crystal & space group & system & method & remark & surface energy [J/m²] \\
\hline
ZrRhAs & P-62m & (10-10) surface, 5.7 Å film & HSE06 & doubtful: it includes the strain energy of another functional's geometry & 2.09 \\
HfCrSi & Pnma & (010) surface, 5.1 Å film & MACE-MPA-0 (machine-learned potential) & - & 2.24 \\
RbBiF₆(112̄0) slab & No. 148 & 7.8 Å thick & HISS & doubtful: it includes the strain energy of another functional's geometry & 0.07 \\
Co₂PtNi₃Al₆(100) slab & No. 10 & 6.1 Å thick & HSE06 & doubtful: it includes the strain energy of another functional's geometry & 1.88 \\
Y₅SnSe₄(100) slab & No. 87 & 13.7 Å thick & HISS & doubtful: it includes the strain energy of another functional's geometry & 0.80 \\
Zr₃NbC₂N₂(112̄0) slab & No. 166 & 8.1 Å thick & BEEF-vdW & doubtful: it includes the strain energy of another functional's geometry & 2.93 \\
Ag₂Al(001) slab & No. 15 & 11.5 Å thick & HSE06 & doubtful: it includes the strain energy of another functional's geometry & 0.81 \\
K₂PbSSe(010) slab & No. 11 & 10.8 Å thick & PBEsol & - & 0.23 \\
CaSb & P63/mmc & (10-10) surface, 12.3 Å film & r²SCAN & doubtful: the cells may differ in a second way, such as a distortion that only some of them made, so their differences needn't come from the stated change & 0.47 \\
Pb4GeSe5 & I4 & (100) surface, 9.5 Å film & SevenNet-0 (machine-learned potential) & - & 0.18 \\
TlHClBr & Cm & (010) surface, 15.0 Å film & LDA & doubtful: it includes the strain energy of another functional's geometry & 0.11 \\
Nb₄AlSiC₂(112̄0) slab & No. 187 & 4.7 Å thick & HSE06 & doubtful: it includes the strain energy of another functional's geometry & 2.62 \\
HfAuN(112̄0) slab & No. 166 & 10.5 Å thick & SevenNet-l3i5 (machine-learned potential) & - & 1.12 \\
Nb₂V₂CN₃(112̄0) slab & No. 156 & 5.8 Å thick & SevenNet-l3i5 (machine-learned potential) & - & 2.13 \\
Pt₃S₄Te₂(010) slab & No. 12 & 11.3 Å thick & mBEEF & doubtful: it includes the strain energy of another functional's geometry & 0.71 \\
Pb₄SnS₃Se₂(100) slab & No. 44 & 8.4 Å thick & SevenNet-l3i5 (machine-learned potential) & - & 0.20 \\
Mn & P63/mmc & (0001) surface, 9.9 Å film & vdW-DF3-opt1 & - & 3.01 \\
ordered Cd₀.₄Zn₀.₆S(100) slab & No. 5 & 4.4 Å thick & PBEsol & - & 0.76 \\
ordered NaNbSe₁.₅S₀.₅(112̄0) slab & No. 156 & 8.7 Å thick & r²SCAN & - & 0.94 \\
FePdSb₄(010) slab & No. 14 & 12.7 Å thick & TM & doubtful: it includes the strain energy of another functional's geometry & 0.59 \\
Fe2HfF8 & I-42m & (110) surface, 3.5 Å film & r²SCAN+rVV10 & doubtful: the cell isn't fully relaxed & 0.99 \\
Ag₄In₅(100) slab & No. 12 & 5.0 Å thick & HSE06 & doubtful: it includes the strain energy of another functional's geometry & 0.58 \\
RbKS(100) slab & No. 62 & 12.2 Å thick & LDA & doubtful: it includes the strain energy of another functional's geometry & 0.37 \\
RhCo2Pt & I-4m2 & (100) surface, 7.4 Å film & PBEsol & - & 2.62 \\